Simulation summary

formula; system; theory; remark; A_iso(¹⁸⁹Os) [MHz]
AlN; osmium substituting for aluminum (Os(Al)), charge 0, spin 1/2, about Cs symmetry, nucleus: Os with 4 N at 2.00 to 2.14 Å, part of the defect and with the most spin; DD-PBE0 on HSE06 geometries; "transition-metal guests' couplings missed their lab check; much of the isotropic part may be the PAW potential's error; the PAW potential made test molecules' isotropic parts too large; the orbital term is left out, and may be large; the isotropic part lacks core polarization"; -172